RPBE at r2SCAN's lattice predicts that interstitial N in monoclinic ZrO2 (space group P21/c) (charge +2, C1 symmetry) has a mean separation of the defect's nitrogen atom from 2 neighbouring oxygen atoms of 1.377 Å. RPBE at r2SCAN's lattice gives N on O's site next to a vacancy of In in InGaZnO4 (space group P2/m) (Ga and Zn ordered in rows, charge +2, C1 symmetry) a mean separation of the defect's nitrogen atom from 2 neighbouring oxygen atoms of 1.279 Å. HSE06 at r2SCAN's lattice gives the complex formed by an In dopant on a Hf site and a N dopant on an O site in monoclinic hafnia (q = +4, 3-coordinate O site, point group C1) (remark: the structure may be metastable in r2SCAN) a mean separation of the defect's nitrogen atom from 2 neighbouring oxygen atoms of 1.247 Å. DFT-r2SCAN predicts that the N interstitial in bixbyite indium(III) oxide (defect charge +2, C1 point symmetry) has a mean separation of the defect's nitrogen atom from 2 neighbouring oxygen atoms of 1.350 Å and a net integrated spin magnetization of 1 μB.